amorphous ternary oxide containing indium and zinc in a mole ratio of 5 to 1, In atom (bonded to 5 O and 1 H; to 5 O without the defect; 2.00 Å from the defect) at an O vacancy holding two H (charge 0; as two H on metals; the missing O was bonded to 3 In; nearest metals In at 2.0 Å, In at 2.3 Å, In at 2.5 Å, Zn at 2.9 Å and In at 3.4 Å)
functional: r2SCAN meta-GGA
remark: not checked against measurements; a learned potential made the glass; with the core hole its sign may differ
initial-state ΔBE(In 1s) vs. the In mean in the defect-free film: 0.10 eV
change in the atom's initial-state In 1s binding energy on introducing the defect: -0.27 eV

In-Ga-Zn oxide (amorphous, 3:2:1 metal atomic ratio), In atom (bonded to 7 O; 3.92 Å from the defect) at interstitial H (charge -1; as a hydroxyl; nearest metals In at 2.4 Å, Zn at 2.4 Å, In at 2.5 Å, Ga at 2.6 Å and In at 3.1 Å)
functional: r2SCAN meta-GGA
remark: not checked against measurements; a learned potential made the glass; metals trap two of the electrons, and in HSE06 such forms are almost never as stable as charge +1; without the cell's charged background, about 0.2 eV higher per unit of positive charge; with the core hole its sign may differ
initial-state ΔBE(In 1s) vs. the In mean in the defect-free film: 0.30 eV
change in the atom's initial-state In 1s binding energy on introducing the defect: 0.02 eV

amorphous InGaZnO4 of low density (5.53 g/cm³), In atom (bonded to 5 O; 2.36 Å from the defect) at an O vacancy (charge +2; the missing O was bonded to 1 In, 1 Ga and 2 Zn; nearest metals Zn at 1.5 Å, Ga at 2.3 Å, In at 2.4 Å, Ga at 3.2 Å and Zn at 3.3 Å)
functional: r2SCAN meta-GGA
remark: not checked against measurements; a learned potential made the glass; without the cell's charged background, about 0.2 eV higher per unit of positive charge; with the core hole its sign may differ
initial-state ΔBE(In 1s) vs. the In mean in the defect-free film: 0.27 eV
change in the atom's initial-state In 1s binding energy on introducing the defect: 0.41 eV

In-Ga-Zn oxide (amorphous, 2:1:3 metal atomic ratio), In atom (neighbours O at 2.05, 2.11, 2.13, 2.18 and 2.23 Å; nearest metal Zn at 3.22 Å; 2.33 Å from the defect) at an O vacancy (charge +2; the missing O was bonded to 3 In and 1 Ga; nearest metals In at 2.2 Å, In at 2.3 Å, In at 2.5 Å, Ga at 2.6 Å and Ga at 3.1 Å)
functional: r2SCAN meta-GGA
remark: not checked against measurements; a learned potential made the glass; without the cell's charged background, about 0.2 eV higher per unit of positive charge; with the core hole its sign may differ
initial-state ΔBE(In 1s) vs. the In mean in the defect-free film: 0.10 eV
change in the atom's initial-state In 1s binding energy on introducing the defect: 0.24 eV

amorphous ternary oxide containing indium and gallium in a mole ratio of 1 to 5, In atom (with a share of the trapped electrons; neighbours O at 2.15, 2.17 and 2.23 Å; nearest metal In at 2.86 Å; 3.82 Å from the defect) at interstitial H (charge -1; as a hydroxyl; nearest metals Ga at 2.5 Å, Ga at 2.6 Å, Ga at 2.8 Å, Ga at 3.0 Å and Ga at 3.2 Å)
functional: r2SCAN meta-GGA
remark: not checked against measurements; a learned potential made the glass; metals trap two of the electrons, and in HSE06 such forms are almost never as stable as charge +1; includes a lasting rearrangement of the glass; without the cell's charged background, about 0.2 eV higher per unit of positive charge; with the core hole its sign may differ
initial-state ΔBE(In 1s) vs. the In mean in the defect-free film: 0.04 eV
change in the atom's initial-state In 1s binding energy on introducing the defect: -0.28 eV

In-Ga-Zn oxide (amorphous, 3:1:1 metal atomic ratio), In atom (bonded to 5 O; to 6 O without the defect; 2.58 Å from the defect) at interstitial H (charge -1; as a hydroxyl; nearest metals Zn at 2.4 Å, In at 2.6 Å, Ga at 2.6 Å, In at 2.7 Å and In at 2.9 Å)
functional: r2SCAN meta-GGA
remark: not checked against measurements; a learned potential made the glass; metals trap two of the electrons, and in HSE06 such forms are almost never as stable as charge +1; includes a lasting rearrangement of the glass; without the cell's charged background, about 0.2 eV higher per unit of positive charge; with the core hole its sign may differ
initial-state ΔBE(In 1s) vs. the In mean in the defect-free film: 0.45 eV
change in the atom's initial-state In 1s binding energy on introducing the defect: 0.31 eV

amorphous ternary oxide containing indium and gallium in a mole ratio of 2 to 1, In atom (bonded to 5 O; 3.21 Å from the defect) at an O vacancy holding one H (charge -1; as H on metal; the missing O was bonded to 2 In and 1 Ga; nearest metals Ga at 1.9 Å, In at 2.1 Å, In at 2.3 Å, In at 3.2 Å and Ga at 3.3 Å)
functional: r2SCAN meta-GGA
remark: not checked against measurements; a learned potential made the glass; metals trap two of the electrons, and in HSE06 such forms are almost never as stable as charge +1; without the cell's charged background, about 0.2 eV higher per unit of positive charge; with the core hole its sign may differ
initial-state ΔBE(In 1s) vs. the In mean in the defect-free film: -0.12 eV
change in the atom's initial-state In 1s binding energy on introducing the defect: -0.38 eV

amorphous In-Zn oxide (In:Zn = 1:3), In atom (bonded to 5 O; 3.45 Å from the defect) at two interstitial H from a split H2 (charge 0; as one H on metal and a hydroxyl; the metals nearest to either H are Zn at 1.6 Å, Zn at 1.7 Å, Zn at 2.5 Å, Zn at 2.5 Å and In at 2.7 Å)
functional: r2SCAN meta-GGA
remark: not checked against measurements; a learned potential made the glass; includes a lasting rearrangement of the glass; with the core hole its sign may differ
initial-state ΔBE(In 1s) vs. the In mean in the defect-free film: 0.07 eV
change in the atom's initial-state In 1s binding energy on introducing the defect: -0.07 eV

In-Ga-Zn oxide (amorphous, 4:1:1 metal atomic ratio), In atom (with a share of the trapped electrons; neighbours O at 2.08, 2.18 and 2.32 Å; H at 2.19 Å; nearest metal In at 2.90 Å; 1.64 Å from the defect) at an O vacancy holding one H (charge -1; as H on metal; the missing O was bonded to 4 In; nearest metals In at 1.6 Å, In at 2.0 Å, In at 2.3 Å, In at 2.7 Å and In at 3.8 Å)
functional: r2SCAN meta-GGA
remark: not checked against measurements; a learned potential made the glass; it may ionize in a larger cell; metals trap two of the electrons, and in HSE06 such forms are almost never as stable as charge +1; without the cell's charged background, about 0.2 eV higher per unit of positive charge; with the core hole its sign may differ
initial-state ΔBE(In 1s) vs. the In mean in the defect-free film: 0.42 eV
change in the atom's initial-state In 1s binding energy on introducing the defect: 0.56 eV